fifth transition state in the aqueous cleavage of the Si-N bond of SiF3-NHSiH3 (a cluster model of silicon nitride) by HF2⁻ with NH4⁺, 3 further explicit waters, etchant at 1 mol/L, its parts already together, associative path; at this point: Si-N breaks by B3LYP-D4/C-PCM => Si–N(leaving group) distance 3.166 angstrom, abs(ν_imag) 63 cm⁻¹